{"formula": "La2FeCdO6", "sg": "R-3, #148", "xc": "PBEsol", "remark": "doubtful", "E_form [eV per atom]": -2.38}
{"formula": "Lu6Te2S", "sg": "C2/m", "xc": "r2SCAN", "E_form [eV per atom]": -0.95}
{"formula": "Al2Si2S5O", "sg": "Cm, #8", "xc": "PBEsol", "E_form [eV per atom]": -1.08}
{"formula": "In2NbBr6", "sg": "C2/m, #12", "xc": "PBEsol", "E_form [eV per atom]": -0.90}